When MgSiTe3 (space group R3m) is calculated with rev-vdW-DF2, the average DOS within approximately ±0.2 eV of the Fermi level is 0.492 states/eV per atom.

When NaGeNO (space group Pca21) is calculated with DFT (PBE), the me* is 0.34 m_e.

We ran DFT (PBEsol) on the TiCrO4(100) surface (space group Cmmm) (film 9.6 angstroms in thickness) and found that its net magnetic moment μ is 0.33 μ_B/atom.

When the (11-20) surface of VSe (space group P63/mmc) (3.6 Å film) is calculated with DFT (PBEsol) (remark: not the ground state), the work function is 4.48 eV.

We ran r2SCAN+D3(BJ) on the C40 molybdenum disilicide(11-20) surface (film 3.8 angstroms in thickness) and found that its work function is 4.48 eV. Measurements on MoSi2 (I4/mmm) find a work function of 4.73 eV.

We ran DFT (PBE) on a (0001)-oriented film of Co (cobalt) (around 10 angstroms thick, outermost cobalt swapped out for aluminum) and found that its average distance from each atom to its closest neighbor is 2.478 Å, its z_max − z_min of the atomic positions is 8.249 Å and its first-neighbor distance from a substitutional site to the film's host atoms is 2.556 Å.

When the Nb2Mo3(100) surface (space group C2/m) (film 19.4 angstroms in thickness) is calculated with DFT-LDA, the work function is 4.30 eV.

We ran PET-MAD-S 1.6 (machine-learned potential) on the vacancy-ordered double perovskite rubidium hexabromostannate(111) surface (film 19.1 angstroms in thickness) and found that its surface formation energy is 0.08 J/m2.

We ran DFT (PBE) on the (11-20) face of BiSb (bismuth antimonide) (space group R3m) (film 11.1 angstroms in thickness) and found that its ionization potential (IP) is 4.32 eV.

We ran HSE06@PBE on the SnGeO4(010) surface (space group P21/c) (film 4.9 angstroms in thickness) and found that its ionization potential (IP) is 8.84 eV.

When the δ-tungsten mononitride(11-20) surface (space group P-6m2) (film 7.1 angstroms in thickness) is calculated with DFT (PBE) (remark: doubtful: it includes the strain energy of another functional's geometry), the surface formation energy is 2.08 J/m2.

When a (100) film of Pt2Pd3 (about 8 Å thick ({211} on the underlying cubic axes), with Ni for the outermost Pd) is calculated with DFT (PBE), the work function is 5.06 eV.